DFT results

clean Co(0001), ordered monolayer of the thiol C8H18S (R-SH → RS* + ½ H2, R = octyl), molecular coverage 3.81 nm⁻², 1 per periodic cell by BEEF-vdW on rev-vdW-DF2 geometries (remark: not checked against measurements; uncertain by about 0.2 μB) => m_spin(coated FM slab) − m_spin(uncoated FM slab) -0.5 μB per molecule